PBE predicts that a sheet of Bi2Te2S has a ⟨d<sub>NN</sub>⟩ of 2.919 Å, a vertical distance between the top and bottom atoms of 7.808 Å, an a-axis lattice constant of 4.309 Å, a lattice constant b of 7.436 Å, an avg. distance from Te to its 3 NNs of 3.168 Å and an avg. distance from S to its 3 NNs of 2.775 Å. revPBE predicts that CsRbLiInCl6 (F-43m) (remark: doubtful) has a hole effective mass (harmonic mean over directions) of 1.382 mₑ. PBEsol predicts that Nb<sub>3</sub>HfC<sub>4</sub> (#166) has a density of states within about 0.4 eV of the Fermi energy of 0.321 states/eV per atom. PBE predicts that Pd<sub>2</sub>BC<sub>2</sub> (#139) has a density of states within about 0.2 eV of the Fermi energy of 0.350 states/eV per atom.